First-principles data

crystal  space group  system  functional  result
NaICl2 (10-10) surface  P6_3/mmc, #194  film thickness 11.4 Å  DFT (LDA)  electron affinity χ 4.89 eV
HfSn3SSe7  P3m1, #156  neutral selenium vacancy defect (site 4 of 7), 36-atom supercell, referenced to the pure elements  MACE-MPA-0+D3(BJ) (machine-learned potential)  E_form 1.30 eV
Ti3Mn8Ga  P3m1, #156  hafnium replacing titanium (next to 12 Mn and 4 Ti), 1 out of 9  DFT-r2SCAN  a-axis lattice constant 4.692 Å; cell parameter along the c axis 7.745 Å; ⟨d⟩ from the doped site to its 16 NNs 2.823 Å; change in average atomic volume 0.973 %
Hf2Zr2CoRuSi4  Cm, #8  -  DFT-PBEsol  mean atomic volume 16.0 Å³ per atom